Calculated properties

first transition state in the aqueous cleavage of the Si-C bond of SiF3-CH=CH2 (a cluster model of a low-k film, as made or after a plasma) by HF, 3 further explicit waters, etchant at 1 mol/L, associative path; at this point: Si-F forms and H transfer by ωB97M-V/SMD//B3LYP-D4 -> Wiberg bond order (WBO) of the silicon–carbon bond to the leaving group 0.82, intrinsic atomic orbital partial charge on the central silicon atom 1.97 e, intrinsic atomic orbital (IAO) charge of the departing carbon -0.64 e, Si-F Wiberg bond order (forming bond) 0.15